First-principles data

We ran LDA on cadmium bromide (CdBr2) (R-3m) and found that its theoretical VBM–CBM gap is 2.8 eV.
When a two-dimensional crystal of SnTeS4 (C2/m) (5-layer slab) is calculated with HSE06+D3 (remark: doubtful: the cell may not be fully relaxed), the theoretical VBM–CBM gap is 1.2 eV.
When the (100) surface of Pt2AgGa2 (P4/mbm) (7.4 Å film) is calculated with TASK, the theoretical VBM–CBM gap is 0.0 eV.
When the (10-11) SrPtO3 surface (R-3) (9.2-Å-thick slab) is calculated with r²SCAN+rVV10, the theoretical VBM–CBM gap is 0.3 eV.
We ran HSE06+D3(BJ) on Zr3VTe8 (R-3m) and found that its theoretical VBM–CBM gap is 0.0 eV.
We ran HSE06 on the (11-20) NiAuSnBi surface (P3m1) (4.2-Å-thick slab) and found that its theoretical VBM–CBM gap is 0.0 eV.
We ran HSE06 on Rb2CuAuI4Br2 (Fmmm) and found that its theoretical VBM–CBM gap is 1.4 eV.
When Hf3ZrN4O2 (Amm2) is calculated with TPSSh, the theoretical VBM–CBM gap is 2.6 eV.